{"formula": "NiAl", "sg": "Pm-3m", "case": "C-C pair (C off-centre on a vacant Ni site), CsCl type structure, 108-site supercell", "xc": "r2SCAN", "remark": "the two sharing one site, which wasn't tried, may be lower", "C-C distance (in the most stable configuration found) [Å]": 1.39}
{"formula": "surface reaction SiH2Cl2* → SiHCl2* + H* on the Si-terminated MnP-type RhSi(011) surface (axes b < a < c)", "xc": "harmonic transition-state theory on RPBE//rev-vdW-DF2", "remark": "the reactant is unbound in this method, so this means little", "log10 of the forward rate constant in s⁻¹ (200 °C)": 11.5, "log10 of the forward rate constant in s⁻¹ (300 °C)": 11.6, "log10 of the forward rate constant in s⁻¹ (400 °C)": 11.6}
{"formula": "gaseous Mo(OAc)3⁻", "case": "quintet, anion of: tris(acetato)molybdenum", "xc": "ωB97M-V//ωB97X-D3(BJ)", "electronic energy of the triplet relative to the quintet [eV]": 0.32}
{"formula": "reaction of NH3 with SiF3–OSiH3 (model compound for SiO2) that cleaves the Si–O linkage in aqueous solution", "case": "3 additional explicit water molecules, 1 M etchant, associative mechanism", "xc": "ωB97M-V/SMD//B3LYP-D4", "remark": "this method missed its lab check; no saddle was found, so a constrained structure stands in for it", "electronic energy of the first transition state relative to the separated reactants (Si-O forms) [kJ/mol]": -23.8}
{"formula": "antipolar orthorhombic (Pbca) ZrO2 with Al on 6.25% of the cation sites and compensating vacancies on 1.56% of the O sites", "case": "clamped to the polar phase's (001) plane at -3% biaxial strain, in its own lowest orientation, one quasi-random Zr30Al2O63 cell", "xc": "r2SCAN+rVV10", "effective coordination number of Al": 4.9, "mean bond length of Al [Å]": 1.908, "effective coordination number of Zr": 6.7, "mean bond length of Zr [Å]": 2.137, "effective coordination number of O": 3.3, "mean bond length of O [Å]": 2.118}
{"formula": "Si-site Cl at the symmetric tilt grain boundary with (103) boundary plane and [010] tilt axis in C11b WSi2", "case": "ground-state solute position, one solute per 1.00 nm² of boundary", "xc": "r2SCAN", "shortest Cl-W distance from the solute [Å]": 2.48, "shortest Cl-Si distance from the solute [Å]": 2.51, "Bader charge of the Cl solute [e]": -0.77, "Voronoi volume of the Cl solute [Å³]": 14.7}
{"formula": "oxygen vacancy near the a-Al2O3/a-InGaZn4O7 interface", "case": "3.0 Å from interface 2 in a-Al2O3, coordinated by 3 Al", "xc": "r2SCAN", "remark": "one site in one model; one charge is only metastable; the same calculation in HSE06 missed its lab check", "transition level above valence band of amorphous InGaZn4O7 (+1/0) [eV]": 1.70}
{"formula": "ZrO2", "sg": "P42/nmc", "case": "Mo interstitial (Mo(i))", "xc": "HSE06", "remark": "a lower state may be missing; a charge may not be stable; this method missed its lab check on levels", "zero phonon line (electron capture at charge +3) [eV]": 3.03, "relaxation energy (electron capture at charge +3) [eV]": 0.85, "mean phonon energy (electron capture at charge +3) [meV]": 65, "lower bound on the Huang Rhys factor (electron capture at charge +3)": 13.1, "classical barrier to nonradiative capture (electron capture at charge +3) [eV]": 1.39, "emission peak if radiative (electron capture at charge +3) [eV]": 2.18}